Compound & Space group & System & Method & Remark & Result \\
\hline
ordered Mo$_{0.5}$W$_{0.5}$SeTe & P$\bar{6}$m2 & - & r2SCAN+rVV10 & without LO-TO splitting & maximum zone-center phonon frequency (no LO-TO splitting) 297 1/cm \\
Sr3Fe2O5 & Immm & - & v2-sregTM & - & magnetization M 0.71 μ_B/atom \\
Ni$_2$Si$_2$Ti & P4/mbm & lattice fixed to that of MoNi$_2$Si$_2$ & SOGGA11 & doubtful & magnetization M 0.00 μ_B/atom \\
Ga$_3$S$_4$Te$_4$Tl & P1 & - & PET-OMat-S (machine-learned potential) & - & volume per atom 28.0 Å^3/atom \\
CoIrSi$_4$Ta$_2$Zr$_2$ & C222 & - & PBEsol & - & average DOS within approximately ±0.2 eV of the Fermi level 0.867 states/eV per atom; spin polarisation near the Fermi level -9.36 %; largest atomic spin magnetic moment 0.722 Bohr magnetons \\
N$_2$TaTi & Pmma & lattice fixed to that of TaMoN$_2$ & HSE06 & - & average DOS within approximately ±0.2 eV of the Fermi level 0.375 states/eV per atom \\
CdKLiO$_2$ & P3m1 & - & PBEsol & - & effective mass of electrons 0.29 m₀ \\
Al$_2$AsGaN$_2$ & Cm & - & r²SCAN & - & As-site bond length averaged over the 4 nearest neighbours 2.372 Å \\
PtSnSe & Pca21 & - & r²SCAN & - & orientationally averaged effective hole mass (harmonic average) 0.317 m₀ \\
AgLaSb$_2$ & P4/nmm & - & r2SCAN+rVV10 & - & average DOS within approximately ±0.2 eV of the Fermi level 0.205 states/eV per atom \\
AuFO$_2$Sr$_2$ & R$\bar{3}$m & - & PBEsol & - & elastic stiffness c33 59.15 GPa; elastic stiffness c44 13.64 GPa; ν$_H$ 0.405; polycrystalline P-wave velocity 3.416 km/s; polycrystalline shear wave velocity 1.364 km/s; elastic Debye temperature θ$_D$ 173.0 K \\
GeLaZn & P$\bar{6}$m2 & - & r2SCAN+SOC & - & average DOS within approximately ±0.4 eV of the Fermi level 0.573 states/eV per atom \\